Compound & Space group & System & Theory & Remark & Result & measured \\
\hline
Ge3Si6C & Imm2 & - & GFN1-xTB (tight binding) & doubtful: the average over energy may be far from the value at the Fermi level itself, and can even change the other way & density of states within about 0.4 eV of the Fermi level 0.090 states/eV per atom & - \\
In$_{2}$Te(001) surface & No. 12 & 18.5-Å-thick slab & DFT-r2SCAN & doubtful: it includes the strain energy of another functional's geometry & surface energy 0.02 J/m2 & - \\
t-ZrO$_{2}$ & - & point defect Re$_{Zr}$, sublattice concentration 1/16 & DFT-PBEsol & doubtful: two programs disagree under PBEsol & largest spin moment on one atom 0.555 μB & - \\
Sc$_{10}$As$_{3}$Se$_{3}$ & No. 189 & neutral point defect Va$_{Se}$, 32-atom simulation cell & DFT-r2SCAN & - & density of states within about 0.4 eV of the Fermi level 0.786 states/eV per atom & - \\
Ga$_{2}$O$_{3}$ & No. 160 & neutral point defect Va$_{O}$ (site 3 of 3), 35-atom simulation cell & DD-RSH-CAM & - & computed widest gap near the Fermi level 2.803 eV; computed gap between filled and empty levels 2.557 eV & undoped Ga2O3 (C2/m): band gap 4.8 eV (approximate) \\
IrSn & No. 164 & point defect Mg$_{Sn}$, sublattice concentration 1/18 & MACE-MPA-0 (machine-learned potential) & - & substitution energy 0.52 eV & - \\
RbAlO$_{2}$(110) surface & No. 122 & 4.0-Å-thick slab & DFT-HSE06 & - & electron affinity 1.54 eV & - \\
Sr$_{2}$NbO$_{4}$ & No. 139 & point defect In$_{Nb}$, sublattice concentration 1/5 & DFT-PBEsol & - & substitution energy 2.35 eV & - \\